Within HSE06, Na₂CeTbSe₄ (space group P2/m, no. 10) (remark: 4f levels left out) is found to have a computed minimum direct energy gap of 2.72 eV.
phenakite-type lithium zinc phosphate was studied in HSE06, where its computed minimum direct energy gap equals 6.26 eV and its computed SOC-corrected band gap equals 6.26 eV.
Within HSE06, Na₃DyBr₆ (space group R3, no. 146) (remark: 4f levels left out) is found to have a computed minimum direct energy gap of 5.87 eV.
BiInS₂ (space group P2₁/m, no. 11) was studied in HSE06, where its computed minimum direct energy gap equals 0.90 eV, its computed SOC-corrected band gap equals 0.60 eV and its computed smallest direct gap including spin–orbit coupling (SOC) equals 0.70 eV.
Pb₂NpS₄ (space group Pbam, no. 55) was studied in HSE06, where its computed minimum direct energy gap equals 1.46 eV.
Within HSE06, Ca₄SnS₅ (space group I4, no. 79) is found to have a computed minimum direct energy gap of 2.34 eV, a computed SOC-corrected band gap of 2.12 eV and a computed smallest direct gap including spin–orbit coupling (SOC) of 2.28 eV.
NH₄RbBr₂ (space group I4₁/amd, no. 141) was studied in HSE06, where its computed minimum direct energy gap equals 5.27 eV, its computed SOC-corrected band gap equals 5.10 eV and its computed smallest direct gap including spin–orbit coupling (SOC) equals 5.10 eV.
Sn₆SiO₈ (space group F4̄3m, no. 216) was studied in HSE06, where its computed minimum direct energy gap equals 2.57 eV, its computed SOC-corrected band gap equals 2.20 eV and its computed smallest direct gap including spin–orbit coupling (SOC) equals 2.54 eV.
Sr3TeS2 (space group Immm) was studied in HSE06, where its computed minimum direct energy gap equals 3.00 eV, its computed SOC-corrected band gap equals 2.53 eV and its computed smallest direct gap including spin–orbit coupling (SOC) equals 2.87 eV.
Within HSE06, Cs₃TbEr₂Se₆ (space group C2/m, no. 12) (remark: 4f levels left out) is found to have a computed minimum direct energy gap of 3.05 eV.
Within r²SCAN+rVV10, TlGeBr₃ (space group Pnma, no. 62) is found to have a computed minimum direct energy gap of 2.56 eV and a computed SOC-corrected band gap of 2.38 eV.
Within HSE06, Cs₅AtCl₄ (space group I4/m, no. 87) is found to have a computed minimum direct energy gap of 4.70 eV, a computed SOC-corrected band gap of 4.05 eV and a computed smallest direct gap including spin–orbit coupling (SOC) of 4.05 eV.